Simulation summary

With DFT (PBE), we obtain for a (001) slab of alpha-Bi$_{2}$Pd (11.2 Å film) a DOS near E$_{F}$ (about ±0.2 eV) of 0.499 states/eV per atom.
Calculations on Mo substituting for Cr in Ti3CrN4 [Pm-3m] (1 in 4) with DFT (PBEsol) yield a DOS near E$_{F}$ (about ±0.4 eV) of 0.439 states/eV per atom, a spin polarization ratio near the Fermi energy of 9.78 %, a total magnetic moment per cell of 7.717 μB and a largest single-site spin moment (m$_{max}$) of 2.280 μB.
With rSCAN, we obtain for SnSi$_{2}$CGe$_{2}$ [Cm] a DOS near E$_{F}$ (about ±0.4 eV) of 0.129 states/eV per atom.
With HSE03, we obtain for a 2D sheet of ZrSnS$_{4}$ [P2/m] (2 layers) a conduction band minimum below the vacuum level of 6.25 eV.